First-principles data

* F–Si(100)(2×1) with one Si–F bond per dimer atom, reacted ClF3 (split into Cl (on Si) and 3 × F (on Si)), adsorbed at an areal density of 0.85/nm²: r2SCAN on r2SCAN+rVV10 geometries (remark: other products may be lower) ΔE$_{vac}$ (adsorbate-covered minus adsorbate-free surface) -0.07 eV
* one oxygen atom introduced into the amorphous VN structure, begun with parallel moments, in one cell, at the most stable site, with nearby atoms V 1.96, V 1.98, V 2.01, V 2.10 Å away: GGA-PBEsol (remark: a most stable site has a host atom moved to another place, and a lower one may have been missed; a learned potential made the glass) ν$_{min}$ of the three O modes (host fixed) 390 cm-1, frequency of the second-lowest of the three oxygen vibrational modes with the host held fixed 490 cm-1, highest of the three normal-mode frequencies of oxygen in a rigid host 519 cm-1
* amorphous SiO$_{2}$ slab with 2.1 –OSiMe3/nm² and 2.1 OH/nm² on its surface, O atom (in CO; bonded to C) of reacted CO (turned into C2H3O (with CH3 from the slab, on Si)), adsorbed at an areal density of 0.69/nm²: PBEsol ΔSCF on r2SCAN+rVV10 geometries (remark: its lab check passed, but had no case like this; one small patch, and a learned potential made the glass; the surface is metastable, as it has a lower form; other products may be lower) BE(O 1s) relative to E$_{vac}$ of the surface prior to adsorption (single-line experimental calibration) 536.60 eV, O 1s relative binding energy (substrate line set to zero) -0.94 eV
* aqueous redox couple [WOCl$_{2}$(OH)$_{2}$(H$_{2}$O)]⁻/[WCl$_{2}$(OH)$_{3}$(H$_{2}$O)]⁻, written as [WOCl$_{2}$(OH)$_{2}$(H$_{2}$O)]⁻ + H⁺ + e⁻ ⇌ [WCl$_{2}$(OH)$_{3}$(H$_{2}$O)]⁻: ωB97M-V/C-PCM//B3LYP-D4 with no outer waters (remark: the same calculation in ωB97M-V/SMD missed its lab check) E⁰ vs. standard hydrogen electrode -0.60 V
* transition state of the gas-phase silylation Ni(CH2CHCH2)Cp + SiHCl3 → Ni(SiCl3)Cp + CH3CHCH2, triplet channel: ωB97X-D3(BJ) imag. freq. (abs. value) 984 cm-1, Ni–H bond length (additional bond between the reactants) 1.60 Å, order of the additional nickel-hydrogen bond between the two reacting species from Mayer analysis 0.38, Hirshfeld charge of the first reactant fragment 0.14 e, summed atomic spin populations Σρ_spin of the reactant 1 fragment 1.95
* iridium oxide (P4$_{2}$/mnm, No. 136), dissolved Ag, chemical-potential range limited by precipitation of the pure elements or by vacancies forming spontaneously, without other compounds as competing phases: PBEsol on r2SCAN geometries (remark: the same calculation in r2SCAN missed its lab check; this route is in doubt) Ir-rich equilibrium activation enthalpy of diffusion via V_Ir, with its most stable site as the zero of energy 7.49 eV, equilibrium activation energy Q for diffusion via Ir vacancies in the O-rich limit, measured from its lowest-energy site 4.83 eV
* S substituting for Cu at the Σ5 (310)[001] symmetric tilt grain boundary in θ-CuAl2, one solute atom per 0.91 nm²: r²SCAN (remark: not checked against measurements; the solute relaxes over 1 Å off that site) segregation energy from its most stable form, off the lattice sites beside an empty Cu site, in bulk CuAl2 (negative if bound) (most stable site) -0.69 eV
* Sr- and W-codoped o-Hf$_{0.5}$Zr$_{0.5}$O$_{2}$ (Pca2₁), Sr at 6.25% and W at 6.25% of the cation sublattice, 0 GPa, Hf$_{14}$Zr$_{14}$Sr$_{2}$W$_{2}$O$_{64}$ quasirandom supercell, single configuration: GGA-PBEsol (remark: not checked against measurements) calculated E$_{gap}$ (counting any defect levels) 2.57 eV
* hydroxylated monoclinic HfO2(-111), with 2.3 terminal OH and 2.3 bridging OH per nm², surface O atom (bonded to Hf, and to Sn of the adsorbate; accepting an H bond from O; level with the adsorbate-free surface's top heavy atom) beside the adsorbed product of the step O-H* + Sn(NMe2)4 → O-Sn(NMe2)3* + HNMe2, coverage 0.76 per nm²: r2SCAN+rVV10 (remark: the product may have lower forms) O–Hf bond length 2.03 Å, d(O–Sn_ads) 1.96 Å, H···A hydrogen-bond length (accepted from O) 1.81 Å
* HfZrO4 (Pc), Al on Zr's site next to W on Hf's site, polar orthorhombic phase, Hf and Zr in alternate (001) planes, charge -2, spin 3/2, about C1 symmetry, nucleus: Hf with 7 O at 2.05 to 2.23 Å, 3.44 Å from the atom with the most spin: r2SCAN on HSE06 geometries local spin population from Voronoi analysis 0.009 electrons
* bixbyite yttrium oxide, nearest-neighbor O$_{\mathrm{i}}$–O$_{\mathrm{i}}$ pair, charge +1, spin 1/2, about C1 symmetry, nucleus: O with 4 Y at 2.21 to 2.33 Å, 2.88 Å from the atom with the most spin: r2SCAN on HSE06 geometries ¹⁷O NQCC -1.05 MHz, local spin population from Voronoi analysis 0.028 electrons
* clean Ge(001)-(2×1) apart from the reaction site, reaction CH3* → CH2* + H* (decomposition of an adsorbed fragment; the group's H moves to a surface Ge atom that is bonded to its site, and its C atom bonds to a surface Ge atom that is bonded to its site) at neighbouring atoms of two dimers in one row (Ge-CH3 and Ge-H), slab model with a 2.56 nm² lateral cell: HSE06-D3(BJ)//r2SCAN+rVV10 (remark: r2SCAN+rVV10 missed its lab check on barriers) energy barrier 1.99 eV, reverse reaction barrier 1.40 eV